Calculated properties

Formula; Symmetry; Case; Functional; Density of states within about 0.4 eV of the Fermi energy [states/eV per atom]
S2SeSn2Te; P3m1; v(Sn)^{×} (next to 3 S and 3 Te), supercell of 24 atoms; PBE+D3(BJ); 0.249
GeRu5Si4; R-3m; Al(Si) (8-fold site), 25% Al substitution; r²SCAN; 0.181
Nb3O8Ta; Cmmm; v(Nb)^{×} (site 2 of 2), supercell of 24 atoms; r²SCAN; 0.215
CuNi2Zn; Fm-3m; -; GGA-PBEsol; 0.499